- Ba2Ir2Al7In (P2/m): hybrid DFT (HSE06) energy of mixing from BaIrIn4 and BaIrAl4 in the Pmma structure 59.00 meV/atom